DFT results

According to r²SCAN, Zr₂Ag₃ in P4/nmm, tetragonal has a formation energy from the elements of -0.1 eV/atom. At the r²SCAN level, SrRhO₃ in Pnma, orthorhombic shows a formation energy from the elements of -1.8 eV/atom. According to QSGW, LiTaO₂ in P6₃/mmc, hexagonal has a calculated band-gap energy of 3.2 eV. According to r²SCAN, the (201) La₃HgO₂ surface in C2/m, monoclinic has a surface formation energy of 0.7 J/m2. According to HSE06, wurtz-stannite Cu₂MgSiS₄ has a κL along the highest-κL direction (BTE, HSE06, 300 K) of 4.70 W/(m·K). According to anisotropic Eliashberg theory in r2SCAN, Hf4GaC2 in Cmcm has a Tc within anisotropic Migdal-Eliashberg theory at the r2SCAN level of 0.3 K. According to r2SCAN+rVV10, K2GeSe4 in P21/c has a shear modulus of 8 GPa and an E-modulus of 20 GPa. According to r²SCAN, the (011̄5) Y₄N₃ surface in R3̄m, rhombohedral has a surface formation energy of 1.2 J/m2.